Computed values

We ran rev-vdW-DF2 on 1,2,4-triazole adsorbed on bare θ-TaN(0001), ending in Ta (coverage 1.12 per nm², intact) (remark: the surface is metastable, as it has a lower form) and found that its shortest bond from adsorbate N to surface Ta is 2.15 Å.